gaseous Sc(MeCp)3⁺, doublet, cation of: tris(methylcyclopentadienyl)scandium by ωB97X-D3(BJ) → Hirshfeld charge on the Sc atom 0.39 e, Hirshfeld charge on each methylcyclopentadienyl ligand 0.21 e, Hirshfeld spin population on the Sc atom -0.07, Hirshfeld spin population on each methylcyclopentadienyl ligand 0.36
gaseous Sc(SiH3)Cl2, name: dichloro(silyl)scandium by ωB97X-D3(BJ) → Hirshfeld charge on the Sc atom 0.65 e, Hirshfeld charge on the silyl ligand -0.17 e, Hirshfeld charge on each Cl atom -0.24 e